DFT results

r²SCAN predicts that MgPd7Au4 [P-1] has an average Bader volume of Mg of 5.5 Å3, an average Bader volume of Pd of 16.3 Å3 and an average Bader volume of Au of 17.6 Å3.
r²SCAN predicts that Zr5NbMn6 [Immm] has an average Bader volume of Zr of 17.5 Å3, an average Bader volume of Nb of 18.1 Å3 and an average Bader volume of Mn of 19.4 Å3.
r²SCAN predicts that Mg2Ni2Ga3 [C2/m] has an average Bader volume of Mg of 6.3 Å3, an average Bader volume of Ni of 19.0 Å3 and an average Bader volume of Ga of 18.6 Å3.
r²SCAN gives LiAl(SO4)2 (lithium aluminum sulfate) [C2/m] an average Bader volume of Li of 3.5 Å3, an average Bader volume of Al of 3.2 Å3, an average Bader volume of S of 3.4 Å3 and an average Bader volume of O of 14.4 Å3.